DFT results

trigonal NbZrN2 [P3m1, #156], [11-20], [1-100] shear strain component = +6.75% by PBE -> mean distance to the nearest neighbour 2.199 Å, shortest distance from Nb to its first shell of neighbours 2.171 Å, longest distance from Nb to its first shell of neighbours 2.291 Å
monoclinic HfZrO4 [P2_1, #4], in the unit cell of ZrTiO4 by LDA -> mean distance to the nearest neighbour 2.011 Å, mean distance from the Hf site to its 7 nearest neighbours 2.076 Å
monoclinic Ge3Si13 [Cm, #8], uniaxial strain ∥ [100]: +2%, transverse dimensions constant by PBE -> mean distance to the nearest neighbour 2.394 Å, shortest distance from Si to its first shell of neighbours 2.372 Å, longest distance from Si to its first shell of neighbours 2.457 Å
orthorhombic lanthanum orthotantalate, [100], [010] shear strain component = +3.6% by PBE -> mean distance to the nearest neighbour 2.036 Å, shortest distance from La to its first shell of neighbours 2.388 Å, longest distance from La to its first shell of neighbours 3.131 Å
cubic TiHfSrPbO6 [F-43m, #216], in the unit cell of PbSrHfZrO6 by PBEsol -> mean distance to the nearest neighbour 2.202 Å, mean distance from the Ti site to its 6 nearest neighbours 2.010 Å
monoclinic Sc2GeSiO7 [Cm, #8], [010], [001] shear strain component = +3% by PBE -> mean distance to the nearest neighbour 1.765 Å, shortest distance from Sc to its first shell of neighbours 2.060 Å, longest distance from Sc to its first shell of neighbours 2.254 Å
tetragonal zirconium oxide (ZrO2) [P4_2/nmc, #137], (110) biaxial strain, ε∥ = +3%, ε⊥ = 0 by PBE -> mean distance to the nearest neighbour 2.083 Å, shortest distance from Zr to its first shell of neighbours 2.083 Å, longest distance from Zr to its first shell of neighbours 2.083 Å
cubic K6NBr3 [Fm-3m, #225], in the unit cell of K6NI3 by PBEsol -> mean distance to the nearest neighbour 3.047 Å, mean distance from the Br site to its first shell of neighbours 4.043 Å
fluorite-type nickel disilicide, uniaxial strain ∥ [001]: +3.6%, transverse dimensions constant by PBEsol -> mean distance to the nearest neighbour 2.362 Å, shortest distance from Si to its first shell of neighbours 2.362 Å, longest distance from Si to its first shell of neighbours 2.362 Å
rhombohedral Zn3Cd2S3Se2 [R3m, #160], (0001) biaxial strain, ε∥ = +1.6%, ε⊥ = 0 by LDA -> mean distance to the nearest neighbour 2.421 Å, shortest distance from Zn to its first shell of neighbours 2.302 Å, longest distance from Zn to its first shell of neighbours 2.449 Å
cubic triiron silicide (Fe3Si) [Pm-3n, #223] by PBE -> mean distance to the nearest neighbour 2.320 Å, lattice constant a 4.508 Å, mean distance from the Fe site to its 14 nearest neighbours 2.619 Å
Li2Ba2Cd3Sn3 [Cm], -2.25% biaxial strain in the (100) plane, other dimensions held by PBEsol (remark: doubtful: the k-mesh, or the interpolation on it, may be too coarse) -> mean distance to the nearest neighbour 2.859 Å, shortest distance from Sn to its first shell of neighbours 2.644 Å, longest distance from Sn to its first shell of neighbours 3.005 Å
Li4InVO6 [Cm], +1% biaxial strain in the (001) plane, other dimensions held by PBEsol -> mean distance to the nearest neighbour 1.815 Å, shortest distance from O to its first shell of neighbours 1.700 Å, longest distance from O to its first shell of neighbours 1.970 Å
trigonal Sc2BiLaO6 [P-3m1, #164], in the unit cell of LaYSc2O6 by LDA -> mean distance to the nearest neighbour 2.066 Å, mean distance from the Bi site to its 6 nearest neighbours 2.327 Å
WTaTe4, nanosheet, biaxial in-plane strain ε = +3% by PBE -> mean distance to the nearest neighbour 2.775 Å, height between the outermost atoms 3.685 Å, shortest distance from Ta to its first shell of neighbours 2.807 Å, longest distance from Ta to its first shell of neighbours 2.847 Å
hexagonal Nb3Te4 [P6_3/m, #176], uniaxial strain ∥ [1-100]: -3%, transverse dimensions constant by r2SCAN -> mean distance to the nearest neighbour 2.790 Å, shortest distance from Nb to its first shell of neighbours 2.773 Å, longest distance from Nb to its first shell of neighbours 3.032 Å